First-principles data

| compound | symmetry | system | functional | result | observed |
|---|---|---|---|---|---|
| La4N2O3 | P-6m2 | at 4.5 GPa | PBE | length of lattice vector a 7.227 Å; unit-cell parameter c 3.518 Å; theoretical density 6.590 g/cm^3; average nearest-neighbor distance ⟨dNN⟩ 2.422 Å; distance from nitrogen to the closest atom in its first coordination shell 2.682 Å; longest N bond length in the first coordination shell 2.776 Å | - |
| Cu4CrF7 | R3m | - | PBE+U | length of lattice vector a 6.514 Å; unit-cell parameter c 14.56 Å | - |
| Sc3In2Al3N8 | Cm | (010)-plane biaxial strain: +2.25% | PBE | length of lattice vector a 10.03 Å; length of lattice vector b 4.395 Å; unit-cell parameter c 9.072 Å; theoretical density 5.191 g/cm^3; average nearest-neighbor distance ⟨dNN⟩ 2.109 Å; distance from indium to the closest atom in its first coordination shell 2.211 Å | - |
| La2MnAlO6 | P4/mmm | at 5 GPa | PBE | length of lattice vector a 3.832 Å; unit-cell parameter c 7.605 Å; theoretical density 6.777 g/cm^3; average nearest-neighbor distance ⟨dNN⟩ 2.055 Å; average nearest-neighbor distance at the 6-coordinate Mn site 1.925 Å | - |
| PdNb2S6 | - | sheet | PBE | length of lattice vector a 3.278 Å; length of lattice vector b 18.24 Å; average nearest-neighbor distance ⟨dNN⟩ 2.414 Å; z_max − z_min of the atomic positions 3.664 Å; distance from niobium to the closest atom in its first coordination shell 2.487 Å; longest Nb bond length in the first coordination shell 2.618 Å | - |
| Cd3MnS4 | Amm2 | - | PBE | length of lattice vector a 4.142 Å; length of lattice vector b 8.265 Å; unit-cell parameter c 11.69 Å; theoretical density 4.319 g/cm^3; average nearest-neighbor distance ⟨dNN⟩ 2.492 Å | - |
| TlGaSe2 | I4/mcm | - | LDA | length of lattice vector a 7.825 Å; unit-cell parameter c 6.314 Å; theoretical density 7.423 g/cm^3; average nearest-neighbor distance ⟨dNN⟩ 2.611 Å | a = 8.053, c = 6.417 Å (TlSe type, high-pressure form II, X-ray diffraction), density 6.72 g/cm³ (TlSe type, high-pressure form II, directly measured density) |
| SrMnBi2 | I-4m2 | +0.75% uniaxial strain along [110] | PBEsol | length of lattice vector a 4.520 Å; unit-cell parameter c 22.28 Å; theoretical density 8.180 g/cm^3; average nearest-neighbor distance ⟨dNN⟩ 3.046 Å; distance from manganese to the closest atom in its first coordination shell 2.783 Å; longest Mn bond length in the first coordination shell 2.783 Å | - |